crystal, symmetry, case, functional, result
(112̄0) InGaAsSb surface, "R3m, No. 160", 8.8 Å thin film, DFT-PBE, mean distance to the closest neighbouring atom 2.576 angstrom; slab thickness between the outermost nuclei 7.210 angstrom; shortest nearest-neighbor distance 2.455 angstrom
CaNiPI, "R3m, No. 160", "two-dimensional structure, 1L nanosheet", PBE+D3(BJ), mean distance to the closest neighbouring atom 2.627 angstrom; thickness between the outermost atoms 4.178 angstrom; lattice constant a 3.857 angstrom
Y2Al2GeSi, Amm2, "(010) surface, 8.0 Å film", DFT-PBEsol, mean distance to the closest neighbouring atom 2.706 angstrom; slab thickness between the outermost nuclei 6.080 angstrom; shortest nearest-neighbor distance 2.599 angstrom
(112̄0) In₄NP₃ surface, "R3m, No. 160", 6.1 Å thin film, DFT-PBE, mean distance to the closest neighbouring atom 2.397 angstrom; slab thickness between the outermost nuclei 4.762 angstrom; shortest nearest-neighbor distance 2.097 angstrom
CdHgSTe, R3m, "(11-20) surface, 6.7 Å film", DFT-PBE, mean distance to the closest neighbouring atom 2.601 angstrom; slab thickness between the outermost nuclei 5.083 angstrom; shortest nearest-neighbor distance 2.491 angstrom
(101̄0) Ta₂WN₃ surface, "P6̄2m, No. 189", 13.4 Å thin film, DFT-PBEsol, mean distance to the closest neighbouring atom 2.023 angstrom; slab thickness between the outermost nuclei 12.37 angstrom; shortest nearest-neighbor distance 1.937 angstrom
zirconium mononitride (ZrN), "P6₃/mmc, No. 194", "(101̄0) surface, 5.5 Å thin film", DFT-PBEsol, mean distance to the closest neighbouring atom 2.189 angstrom; slab thickness between the outermost nuclei 4.048 angstrom; shortest nearest-neighbor distance 2.170 angstrom
(110) HfZrNbN₃ surface, "I4mm, No. 107", 8.9 Å thin film, DFT-PBEsol, mean distance to the closest neighbouring atom 2.171 angstrom; slab thickness between the outermost nuclei 7.144 angstrom; shortest nearest-neighbor distance 2.106 angstrom